Computed values

orthorhombic Cd2LaPd (space group Cmcm), r²SCAN meta-GGA geometry, axes labelled b, c, a from longest to shortest | DFT (r2SCAN) | ρ₀λ product along a (constant mean free path approximation) 14.3 ×10⁻¹⁶ Ω m² | (ρ₀λ)_b, constant mean free path 40.0 ×10⁻¹⁶ Ω m² | ρλ along the c axis at constant λ 25.0 ×10⁻¹⁶ Ω m² | resistivity-mean free path product ρλ in the constant-λ approximation (from the orientationally averaged conductivity) 22.2 ×10⁻¹⁶ Ω m²
the reaction 2 Ru(EtCp)2(g) + 3 SiH2I2(g) → Ru2Si3(s) + 4 cyclo[C(CHCH3)CHCHCHCH](g) + 5 H2(g) + 3 I2(g) | ωB97M-V with measured sublimation enthalpies and rev-vdW-DF2's formation energy of the solid (remark: this method missed its lab check) | enthalpy change of the reaction at 298 K 5.99 eV